Simulation summary

cubic MgMoRuIr in F-43m, lattice parameters set to MgTaRuIr values / LDA (remark: without LO-TO splitting) / highest phonon wavenumber at q = 0 (without LO–TO splitting) 328 cm^-1
rhombohedral Bi2Sc2AlN5 in R3m / PET-OMat-S (machine-learned potential) (remark: without LO-TO splitting) / highest phonon wavenumber at q = 0 (without LO–TO splitting) 588 cm^-1
Zr3Mg2 in R-3m / vdW-DF-C09 (remark: without LO-TO splitting) / highest phonon wavenumber at q = 0 (without LO–TO splitting) 311 cm^-1
monoclinic stannane in C2/c, at 2 GPa / HSE06+D3 (remark: without LO-TO splitting) / highest phonon wavenumber at q = 0 (without LO–TO splitting) 1974 cm^-1
orthorhombic SnGeO4 in Pmmm, +4.5% [100] uniaxial strain / rigid-ion Morse (force field) (remark: without LO-TO splitting) / highest phonon wavenumber at q = 0 (without LO–TO splitting) 938 cm^-1
antiperovskite Ca3AuN / r2SCAN (remark: without LO-TO splitting) / highest phonon wavenumber at q = 0 (without LO–TO splitting) 330 cm^-1
SrC2N2Se2 in C2/c / PBEsol (remark: without LO-TO splitting) / highest phonon wavenumber at q = 0 (without LO–TO splitting) 2035 cm^-1
tetragonal PtTeO4 in I-4 / MACE-MPA-0 (machine-learned potential) (remark: without LO-TO splitting) / highest phonon wavenumber at q = 0 (without LO–TO splitting) 570 cm^-1